Calculated properties

1. ReS4W (space group P-6m2, no. 187): GGA-PBE near-Fermi-level density of states (DOS, window half-width ≈ 0.2 eV) 0.600 states/eV per atom
2. BiTaTe4 (space group P-6m2), -1.5% uniaxial strain along [11-20]: optB88-vdW near-Fermi-level density of states (DOS, window half-width ≈ 0.2 eV) 0.883 states/eV per atom
3. Mo3NbTaTi (space group Cmm2, no. 35), +0.75% shear strain between [001] and [010]: DFT-LDA near-Fermi-level density of states (DOS, window half-width ≈ 0.2 eV) 0.894 states/eV per atom, total energy per atom referenced to zero strain 0.281 meV/atom, τ 0.765 GPa
4. TaSnS3Se, sheet: GGA-PBE near-Fermi-level density of states (DOS, window half-width ≈ 0.2 eV) 0.376 states/eV per atom
5. Au4Sb4SiSn (space group Amm2, no. 38): GGA-PBEsol (remark: doubtful) near-Fermi-level density of states (DOS, window half-width ≈ 0.2 eV) 0.518 states/eV per atom
6. CoNiPt2Si4 (space group Pm, no. 6): GGA-PBEsol near-Fermi-level density of states (DOS, window half-width ≈ 0.2 eV) 0.288 states/eV per atom
7. NbO6Zr2 (space group P-3m1, no. 164): LAK (remark: doubtful: the average over energy may be far from the value at the Fermi level itself, and can even change the other way) near-Fermi-level density of states (DOS, window half-width ≈ 0.2 eV) 0.729 states/eV per atom
8. Ag3Cu3Sn2 (space group P-6m2), -1.2% uniaxial strain along [1-100]: r²SCAN near-Fermi-level density of states (DOS, window half-width ≈ 0.2 eV) 0.254 states/eV per atom, total energy per atom referenced to zero strain 0.735 meV/atom, uniaxial normal stress (compression negative) -1.062 GPa